Simulation summary

HfONH in Pnma; a fit to the RPA's screening (on r2SCAN's bands); inverse range of the screening 1.49 Å⁻¹